At the GGA-PBEsol level, CsRbSn2O3 [#166] (+2.4% shear strain between [1-100] and [0001]) shows a hole mass (harmonic mean over directions) of 0.206 m_e, an energy relative to the unstrained cell of 0.593 meV/atom and a shear stress of 0.327 GPa.